Task: estimate the r²SCAN result for Li4SeO5 (#15).
Answer: isochoric specific heat at 298 K 0.933 J/(g K)

Q: What does r²SCAN give for monoclinic AlNbO4?
A: The isochoric specific heat at 298 K is 0.570 J/(g K).

Q: What does r²SCAN give for LiSr2SiO4F (P21/m)?
A: The isochoric specific heat at 298 K is 0.583 J/(g K).

Q: What does r²SCAN+U give for Fe14O15 (P-1)?
A: The isochoric specific heat at 298 K is 0.586 J/(g K).

Q: What does r²SCAN give for TlAlSiO4 (#62)?
A: The isochoric specific heat at 298 K is 0.370 J/(g K).

Task: estimate the r²SCAN+rVV10 result for Ag2CuTaTe4 (P-42m).
Answer: isochoric specific heat at 298 K 0.199 J/(g K)

Q: What does r²SCAN give for Y2Be2GeO7 (P-421m)?
A: The isochoric specific heat at 298 K is 0.533 J/(g K).

Task: estimate the r²SCAN result for Mg2NbN3 (C2/c).
Answer: isochoric specific heat at 298 K 0.585 J/(g K)